First-principles data

Compound	Case	Functional	Remark	Result
monoclinic-phase (P21/c) Hf0.5Zr0.5O2 (001) capacitor with shorted Ta-terminated TaN(111) top and bottom electrodes	8 cation planes thick, ordered alloy, clamped to the polar phase's lattice, twofold axis a along the polar phase's long axis, rock-salt TaN strained to fit the film, abrupt single-domain model, planes counted from an interface, mean of both sides	r²SCAN+rVV10	not checked against measurements	cation ⟨q_Bader⟩ in cation layer 1 2.18 e; cation ⟨q_Bader⟩ in cation layer 2 2.65 e; cation ⟨q_Bader⟩ in cation layer 3 2.66 e; cation ⟨q_Bader⟩ in cation layer 4 2.66 e
orthorhombic (Pca2_1) ZrO2(001) ferroelectric capacitor with Al(110) electrodes at zero bias	8 cation planes thick, fcc Al strained to fit the film, abrupt single-domain model, polarization counted from cubic fluorite, polarized from bottom to top, with one O moved from the film's outermost layer into the electrode at the top interface, one per 80 Å², neutral cell, planes counted from the interface that the polarization points away from	r²SCAN+rVV10	not checked against measurements; the electrode is strained by up to 6.5%; an electrode reconstructed	cation ⟨q_Bader⟩ in cation layer 1 2.50 e; cation ⟨q_Bader⟩ in cation layer 2 2.68 e; cation ⟨q_Bader⟩ in cation layer 3 2.68 e; cation ⟨q_Bader⟩ in cation layer 4 2.68 e; cation ⟨q_Bader⟩ in cation layer 5 2.68 e; cation ⟨q_Bader⟩ in cation layer 6 2.68 e
wurtzite Al0.86B0.14N(0001) capacitor with short-circuited Al(111) electrodes	film thickness: 8 cation planes, alloy order: zigzag minority-cation chains, electrodes: fcc Al strained to the film, interfaces: abrupt, single domain, plane order: tail to head of P	r²SCAN+rVV10	not checked against measurements; the electrode is strained by up to 5.2%; an electrode reconstructed	cation ⟨q_Bader⟩ in cation layer 1 2.36 e; cation ⟨q_Bader⟩ in cation layer 2 2.37 e; cation ⟨q_Bader⟩ in cation layer 3 2.36 e; cation ⟨q_Bader⟩ in cation layer 4 2.36 e; cation ⟨q_Bader⟩ in cation layer 5 2.36 e; cation ⟨q_Bader⟩ in cation layer 6 2.36 e